Task: estimate the DFT-r2SCAN result for orthorhombic Th2Ge3Te [Ama2].
Answer: net magnetization 0.00 μB per atom

Task: estimate the DFT-r2SCAN result for trigonal Nb4Sn2C3 [P-3m1].
Answer: net magnetization 0.00 μB per atom

Task: estimate the DFT-r2SCAN result for Zr5Se4 [I4/m].
Answer: net magnetization 0.00 μB per atom

Q: What does DFT-r2SCAN give for CoGa3(BO3)4 [R32]?
A: The net magnetization is 0.00 μB per atom.